spin-polarized r2SCAN+rVV10 on geometries relaxed without spin run on short-circuited VN(111)/GaN(0001)/VN(111) capacitor with a wurtzite film and N-terminated electrodes, 8 cation layers, mismatch taken up by straining the rock-salt VN, abrupt interfaces, no domain walls (remark: the same calculation in HSE06 missed its lab check; an electrode reconstructed; sensitive to spin; in GaN, electron barriers came out too high and hole barriers too low) finished: electron barrier (interface that the polarization points away from) = 0.92 eV, electron barrier (interface that the polarization points toward) = 1.15 eV, hole barrier (interface that the polarization points away from) = 1.41 eV, hole barrier (interface that the polarization points toward) = 1.18 eV
ωB97M-V//r2SCAN+rVV10 run on otherwise uncovered (110) surface of InAs, reaction Ga(CH3)2* → GaCH3* + CH3* (decomposition of an adsorbed fragment; the group's CH3 moves to a surface In atom that is bonded to its site, and its Ga atom bonds to a surface As atom that is two bonds from its site) at two bonded surface atoms (In-CH3 and As-Ga(CH3)2), surface cell area 1.57 nm² (remark: r2SCAN+rVV10 missed its lab check on barriers) finished: activation barrier = 1.19 eV, reverse barrier = 0.46 eV
ωB97M-V//ωB97X-D3(BJ) run on gaseous Ti(CH2tBu)Cl3, name: trichloro(neopentyl)titanium (remark: not checked against measurements) finished: vertical ionization energy = 9.90 eV, vertical electron affinity = 1.93 eV, adiabatic electron affinity = 2.49 eV, anion vertical detachment energy = 2.89 eV
r2SCAN on r2SCAN+rVV10 geometries run on bare anatase TiO2(101), surface Ti atom (bonded to 5 O; 4.5 Å below the adsorbate-free surface's top heavy atom) beside reacted XeF2 (split into Xe (with no bond to the surface) and 2 × F (on Ti)), coverage 0.86 per nm² (remark: other products may be lower) finished: Bader charge of Ti (ground state) = 2.28 e, Bader charge of Ti (with the core hole, counting its charge) = 2.07 e
optB88-vdW//rev-vdW-DF2 run on reaction Ir(EtCp)(cod)* → Ir(cyclo[CCH2CH2CHCHCH2CH2CH])(EtCp)* + H* on Ir(100), cod: 1,5-cyclooctadiene (remark: this method puts whole depositions too far uphill; an adsorbate's ring lies on the surface, and has nearly left its metal) finished: reaction energy (each species adsorbed separately) = -3.25 eV
HSE06 ΔSCF on r2SCAN geometries run on a-InGaZnO4, In atom (with a share of the trapped electrons; neighbours O at 2.08, 2.17 and 2.26 Å; nearest metal Ga at 2.64 Å; 1.57 Å from the defect) at an O vacancy with one H 2.2 Å away (charge -1; as H on metal; the missing O was bonded to 1 In, 1 Ga and 1 Zn; the metals nearest to the vacant site are In at 1.6 Å, Ga at 1.7 Å, Zn at 2.5 Å, Zn at 2.7 Å and Ga at 3.7 Å) (remark: not checked against measurements; a learned potential made the glass; metals trap two of the electrons, and in HSE06 such forms are almost never as stable as charge +1; without the cell's charged background, about 0.2 eV higher per unit of positive charge) finished: core-level In 3d binding-energy shift (relative to its element's mean in the defect-free film) = -0.09 eV
DFT-r2SCAN run on monoclinic hafnia, S–W complex (S_O–W_Hf), lowest-energy structure taken separately for each charge (remark: not checked against measurements) finished: relaxation volume (charge 0) = 1.0 Å³
r2SCAN with semicore states run on amorphous phase of In-Ga-Zn-O with 2:1:3 cation stoichiometry, Zn atom (bonded to 4 O at 1.88 to 2.03 Å), undefected host, quenched structure no. 5 (remark: such values missed their lab check; a learned potential made the glass) finished: quadrupole coupling C_Q of ⁶⁷Zn = 33.0 MHz
HSE06-D3(BJ)//r2SCAN+rVV10 run on (110)-oriented silicon in which every top surface atom carries one H atom, etch step (*Si)Si(OH)3 + H2O(g) → *SiH + Si(OH)4(g) (H2O breaking the last Si-Si back bond; once the site has reacted with 2 H2O), 1.25 nm² supercell (remark: its k-points omit Γ, so the gap may be too wide; may include the relief of strain in an etched pit) finished: computed gap of the thin slab with its surface states (after the step, with any gaseous product gone) = 2.55 eV, highest occupied level of the slab (after the step, with any gaseous product gone, relative to vacuum) = -5.59 eV, lowest unoccupied level of the slab (after the step, with any gaseous product gone, relative to vacuum) = -3.03 eV
rev-vdW-DF2 run on Hf(MeCp)2(CH3) adsorbed on Hf/N-terminated HfN(100) (remark: this method missed its lab check) finished: formation energy (against Hf(s), CH4(g) and H2(g)) = 9.99 eV
r2SCAN+rVV10 run on clean Pt(111) surface, surface Pt atom (bonded to 9 Pt, and to F of the adsorbate; level with the adsorbate-free surface's top heavy atom) beside the adsorbed product of the step MoF6 → MoF5* + F*, θ = 0.94 nm⁻² (remark: the program warned about the relaxation's electronic state; the product may have lower forms) finished: shortest bond length Pt-Pt = 2.78 Å, longest bond length Pt-Pt = 2.83 Å, bond length Pt-F (to the adsorbate) = 1.95 Å
r2SCAN with semicore states run on amorphous phase of In-Ga-Zn-O with 10:1:1 cation stoichiometry, In atom (bonded to 6 O at 2.10 to 2.44 Å), undefected host, quenched structure no. 7 (remark: such values missed their lab check, which had only other elements; a learned potential made the glass; the sign means little, as η is near 1) finished: quadrupole coupling C_Q of ¹¹⁵In = 154 MHz
ωB97X-D3(BJ) run on post-reaction complex of the silylation MoI4 + Si2H6 → Mo(SiH3)I3 + SiH3I in the gas phase, triplet multiplicity finished: Mo-I distance (bond that the reaction breaks) = 2.98 Å, Mo-I Mayer bond order (bond that the reaction breaks) = 0.35, Si-Si distance (bond that the reaction breaks) = 6.19 Å, Si-Si Mayer bond order (bond that the reaction breaks) = 0.00, Mo-Si distance (bond that the reaction forms) = 2.48 Å, Mo-Si Mayer bond order (bond that the reaction forms) = 0.94
r2SCAN+rVV10 on rescaled PBEsol geometries run on titanium mononitride (Fm-3m, No. 225), (375) slab, stepped surface vicinal to Ti-ended (111), unreconstructed, first excited edge termination in PBEsol at mid-range μ, 2-fold coordinated Ti as least-coordinated atom, stoichiometric edge (remark: not checked against measurements; run without spin, though a magnetic state lies lower) finished: work function = 3.86 eV [experiment: TiN (Fm-3m): work function = 3.75 eV]
DFT-r2SCAN run on a-GaZnO (Ga:Zn = 2:1), Ga atom (bonded to 4 O; 3.41 Å from the defect) at an O vacancy holding one H (charge +1; as H on metal; the missing O was bonded to 2 Ga and 1 Zn; nearest metals Ga at 1.8 Å, Zn at 2.1 Å, Ga at 2.7 Å, Ga at 3.6 Å and Ga at 3.6 Å) (remark: not checked against measurements; a learned potential made the glass; without the cell's charged background, about 0.2 eV higher per unit of positive charge; with the core hole its sign may differ) finished: initial-state Ga 1s binding-energy shift (relative to its element's mean in the defect-free film) = 0.56 eV, initial-state Ga 1s binding-energy shift (relative to the same atom without the defect) = 0.18 eV
PBEsol ΔSCF on r2SCAN+rVV10 geometries run on hydroxylated α-Al2O3(0001), with 5.1 terminal OH and 5.1 bridging OH per nm², Cl atom (bonded to Al of the surface) of reacted SiMe3Cl (split into C3H9Si (on O) and Cl (on Al)), coverage 0.73 per nm² (remark: its lab check passed, but had no case like this; other products may be lower) finished: core-level Cl 2p3/2 binding energy (from the vacuum level of the adsorbate-free surface, calibrated to one measured line) = 204.95 eV
HSE06 + a hydrogenic model with r2SCAN's band mass run on trigonal tellurium (P3_121, No. 152), Ag in an interstitial position (remark: an unsure finite-size correction; a lower state may be missing; spin-orbit coupling matters here, and is left out; less sure for a partly filled d or f shell; this method missed its lab check) finished: transition level above valence band (+1/0) = 0.61 eV, transition level below conduction band (+1/0) = 0.00 eV
r2SCAN+rVV10 run on bilayer of boron phosphide on MoSSe (Se-Mo-S from the bottom) in AbA Bc stacking, stacking listed bottom to top, anions in uppercase, layers strained to a common in-plane lattice constant (remark: not checked against measurements) finished: valence band maximum relative to the vacuum above (at K) = -5.358 eV, share of the valence band maximum on layer 1 from the bottom = 2 %, share of the valence band maximum on layer 2 from the bottom = 98 %, conduction band minimum relative to the vacuum above (at K) = -4.337 eV, share of the conduction band minimum on layer 1 from the bottom = 10 %, share of the conduction band minimum on layer 2 from the bottom = 90 %
LAK + Landauer transport run on (32-54) twin grain boundary in WC-structured MoP (remark: the same calculation in r2SCAN missed its lab check on pure metals' clean boundaries) finished: specific resistance = 2.11 fΩ m², mean electron reflection probability = 58.3 %, Landauer conductance per area = 0.2771 ×10¹⁵ S/m²
r2SCAN on r2SCAN+rVV10 geometries run on hydroxylated (-111) face of monoclinic-phase ZrO2 bearing 4.5 bridging OH groups per square nanometer, N atom (in C4H12HfN2; bonded to 2 C and Hf; accepting an H bond from O) of the adsorbed product of the step O-H* + O-Hf(NMe2)3* → (O)2Hf(NMe2)2* + HNMe2 (earlier: Hf(NMe2)4 binds at O-H and loses NMe2 as HNMe2), θ = 0.75 nm⁻² (remark: the product may have lower forms) finished: Bader charge of N (ground state) = -1.32 e, Bader charge of N (with the core hole, counting its charge) = -1.20 e, adsorbate's gain of Bader electrons with the core hole (which overstates the charge transfer) = 0.23
DFT-PBEsol run on Nb diffusion along the (10-11)[1-210] symmetric tilt grain boundary in hcp Ru (remark: the same calculation in r2SCAN missed its lab check) finished: energy of the substitutional Nb above the most stable state of Nb there = 0.00 eV, energy of the pair of substitutional Nb and a vacancy on Ru sites above the most stable state of Nb there = 2.07 eV
HSE06 ΔSCF on r2SCAN+rVV10 geometries run on hydroxylated β-Ga2O3(010) (5.8 terminal OH/nm², 5.8 bridging OH/nm²), surface Ga atom (bonded to 5 O, and to O of the adsorbate; 1.8 Å below the adsorbate-free surface's top heavy atom) beside reacted acetylacetone (enol) (split into C5H7O2 (on Ga) and H (on O)), θ = 0.73 nm⁻² (remark: its lab check passed, but had no case like this; its calibration, in a metal, may not carry over; other products may be lower) finished: core-level Ga 2p3/2 binding energy (from the vacuum level of the adsorbate-free surface, calibrated to one measured line) = 1122.53 eV
DFT-HSE06 run on zinc-blende boron nitride, B-on-N antisite, charge -1, spin 1/2, about C3v symmetry, nucleus: B with 4 N at 1.56 to 1.57 Å, 4.02 Å from the atom with the most spin, mean of 3 alike finished: quadrupole coupling eQVzz/h of ¹¹B = -0.08 MHz, net spin on the atom (in its Voronoi cell) = 0.011 electrons, net s spin on the atom (in its PAW sphere) = 0.002 electrons, net p spin on the atom (in its PAW sphere) = 0.008 electrons
optB88-vdW//rev-vdW-DF2 run on Mo((CH3)3CN)2(N(CH3)2)2* → Mo((CH3)3CN)2(N(CH3)2)* + N(CH3)2* on Mo(110) at an B precoverage of 24.0 nm⁻², 1.75 nm² surface supercell (remark: the same calculation in rev-vdW-DF2 missed its lab check on clean surfaces' barriers; the search may have missed a lower arrangement of the layer) finished: activation barrier from the adsorbed reactant = 0.34 eV, energy of the transition state less that on the clean surface, both relative to the gas = 0.04 eV
DFT-PBEsol run on rhodium metal (Fm-3m, No. 225), random distribution of Ge on the Rh sublattice, N_defects/N_sites = 12.0/100 finished: shortest distance from Ge to the nearest Ge = 2.75 Å, shortest distance from Ge to the nearest Rh = 2.49 Å, shortest distance from Rh to the nearest Rh = 2.58 Å
rev-vdW-DF2 run on hydroxylated α-cristobalite SiO2(101) (single silanols, 4.9 OH/nm²), band of the Si-O stretch of OH bonded to Si (the higher in wavenumber of 2 such; one mode per cell) at the reacting site before the step O-Hf(C5H5)(NMe2)2* → O-HfH(C5H5)(NMe2)* + MeN=CH2 (earlier: HfCp(NMe2)3 binds at O-H and loses NMe2 as HNMe2), 1.6 nm² supercell (remark: not checked against measurements) finished: infrared intensity (per cell, field normal to the surface) = 57 km/mol
PBE0-D3(BJ)/SMD//B3LYP-D4 run on In-N bond breaking by HF(aq) in InN modeled as an In(NH2)2(NH3)-NHIn(NH2)2(NH3) cluster, 3 additional explicit waters, etchant concentration 1 mol/L, via initial coordination of the entering group to the metal (remark: this method missed its lab check; includes the metal's uptake of water; the metal may hold too few waters; forms with a further bridge, which can be much lower, were left out) finished: Gibbs energy of the reactant complex relative to the separated reactants (25 °C) = -221.1 kJ/mol, Gibbs energy of the first transition state relative to the separated reactants (In-F forms, 25 °C) = -196.6 kJ/mol, Gibbs energy of the intermediate relative to the separated reactants (with the bond whole and a new group other than water on the metal, 25 °C) = -217.9 kJ/mol, Gibbs energy of the second transition state relative to the separated reactants (In-N breaks, 25 °C) = -168.4 kJ/mol, Gibbs energy of the product complex relative to the separated reactants (25 °C) = -196.7 kJ/mol
DFT (LDA) run on perovskite NdAlO3, stress-free, space group R-3c, pseudocubic axes a ≤ b ≤ c, single domain at 0 K and fixed strain (remark: not checked against measurements; functionals give different space groups) finished: permittivity between fields of ±1 MV/cm (along b) = 22.6, polarization induced by 1 MV/cm (along b) = 1.92 μC/cm², energy density stored at 1 MV/cm (along b) = 0.96 J/cm³
rev-vdW-DF2 run on MoI4 adsorbed on a silicon-terminated Mo3Si(110) slab precovered with 7.4 chlorine atoms per nm², 1.35 nm² surface supercell (remark: this method missed its lab check on clean surfaces; the layer rearranges into a higher form than its reference, and a lower one may exist; it may split as it lands; it binds differently on the clean surface) finished: change in adsorption energy from the clean surface (positive if weaker) = 2.94 eV
B3LYP-D4/C-PCM run on first activated complex in the wet oxidation of the In-P bond of InP cluster In(OH)2(H2O)-PH2 by H2O2 in aqueous solution, 2 further explicit waters, etchant at 1 mol/L, multistep oxidation; at this point: P-O forms, O-O breaks and H transfer finished: In-P distance (bond to the leaving group) = 2.536 Å, magnitude of the imaginary frequency = 512 cm-1
DFT-r2SCAN run on a-GaZnO (Ga:Zn = 1:5), O atom (bonded to 2 Ga and 1 Zn; 4.00 Å from the defect) at interstitial H (charge -1; as H on metal; nearest metals Zn at 1.6 Å, Ga at 1.7 Å, Ga at 3.1 Å, Zn at 3.2 Å and Zn at 3.4 Å) (remark: such values missed their lab check; a learned potential made the glass; usually not the lowest form at this charge) finished: quadrupole coupling C_Q of ¹⁷O = 5.43 MHz, field-gradient asymmetry η = 0.81
optB88-vdW//rev-vdW-DF2 run on HCl on Ni/Si-terminated NiSi(111) in the presence of preadsorbed hydrogen (2.6 × 10¹⁴ atoms/cm²), 1.16 nm² surface supercell (remark: the same calculation in rev-vdW-DF2 missed its lab check on clean surfaces) finished: adsorption energy (negative if bound) = -0.26 eV, change in adsorption energy from the clean surface (positive if weaker) = 0.05 eV